According to PBEsol, rutile TiO<sub>2</sub> with 2 Ti replaced by Al and 1 oxygen vacancy in a supercell of 16 formula units (lowest arrangement found, (110) film at -1% biaxial strain, space group Fmm2, the ideal rutile cell's axes a ≤ b, single domain at 0 K and fixed strain) (remark: the same calculation in r2SCAN+rVV10 missed its lab check; the rutile cell can't hold a distortion that may lower it; functionals disagree on how polar it is; for one orientation of the dopants; seems to include a switch that may be irreversible; the cell is polar, so this may be a frozen ferroelectric's response; r2SCAN+rVV10 missed a lab check of how strain shifts anatase's soft mode; undoped rutile TiO2 comes out much too soft) has a field-induced polarization perpendicular to the film at 1 MV/cm, for the softer field polarity of 23.64 μC/cm² and a dielectric energy storage density under 1 MV/cm perpendicular to the film for the softer field sign of 7.60 J/cm³. According to transition-state theory on rev-vdW-DF2 on r²SCAN+rVV10 geometries, one H2O molecule in H-free amorphous silicon oxycarbide with 9 at.% C (Si<sub>42</sub>C<sub>10</sub>O<sub>64</sub> model) (remark: not checked against measurements; the glass is a bond-switching model; for the intact gas, which may also react with the glass; uncertain by an order of magnitude or more; a real film may be far more permeable; in some cells the gas only turns or shifts at the saddle, or the top is approximate, as no saddle converged) has a log10 permeability in mol/(m s Pa) at 200 °C (dilute-gas limit, median of 5 cells) of -17.8, a log10 permeability in mol/(m s Pa) at 400 °C (dilute-gas limit, median of 5 cells) of -17.0 and a log10 permeability in mol/(m s Pa) at 900 °C (dilute-gas limit, median of 5 cells) of -16.0.